Q: What does r²SCAN+rVV10 give for a slab model of the monoclinic Hf0.5Zr0.5O2 (011) surface (P21/c, free-standing, 8 cation layers) (Hf and Zr planes interleaved one by one, top and bottom faces each gaining 3 O as peroxide per 38 Å² cell) (remark: not checked against measurements; the k-mesh can miss a band edge)?
A: The electron affinity (from the bulk band edge, face with the higher vacuum level) is 4.21 eV and the electron affinity (from the bulk band edge, face with the lower vacuum level) is 3.42 eV.

Task: estimate the one-shot HSE06 on r²SCAN+rVV10 orbitals and geometries result for a free-standing (111) film of 5 cation layers cut from rhombohedral (R3) HfO2 (indexed on a 5.1 × 5.1 × 5.1 Å cell, with 4 H2O taken up on each face per 44 Å² cell, faces named by its polarization as cut) (remark: not checked against measurements; the film left that phase as it relaxed, and what it became depends on the search; some molecules are loosely bound and turn easily; sensitive to the arrangement of H; the k-mesh can miss a band edge).
Answer: electron affinity (polarization's positive face) 1.24 eV and calculated band gap (counting any surface states) 6.42 eV

Task: estimate the r²SCAN+rVV10 result for a substrate-free film of 6 cation layers cut parallel to (001) from crystalline TiO2 of the α-PbO2 structure type (Pbcn) (3 H2O adsorbed per side per 50 Å², (2×1) surface unit cell, indices of the 4.5 × 5.5 × 4.9 Å bulk cell) (remark: not checked against measurements; sensitive to the arrangement of H; the k-mesh can miss a band edge).
Answer: electron affinity (from the bulk band edge, mean of both faces) 3.54 eV

Task: estimate the HSE06 on r²SCAN+rVV10 geometries result for a Pca2_1 ZrO2 (001) slab in vacuum (3 cation layers) (bulk polarization along c, pristine surfaces) (remark: not checked against measurements; it may have no barrier to the lower form; only metastable; the k-mesh can miss a band edge).
Answer: electron affinity (from the bulk band edge, polarization's positive face) 1.42 eV and electron affinity (from the bulk band edge, polarization's negative face) 3.88 eV